DFT results

I6LuNa3 (C2, monoclinic) was studied in HSE06, where its computed band gap equals 4.54 eV.
Within r2SCAN+rVV10, an AlHLiP(11-20) slab (P3m1, trigonal) is found to have an ionization energy of 5.39 eV.
Within r2SCAN, C in +1.2% strained Si(001) in the presence of Bi (Δμ = −0.35 eV) is found to have a surface energy of 0.827 J/m², a mean surface stress of -0.753 N/m, a distance to a phase boundary of 0.48 eV and a segregation energy of -0.0483 eV.
Within HSE06, HfP2S6 (Fdd2) is found to have a computed least direct gap of 3.31 eV.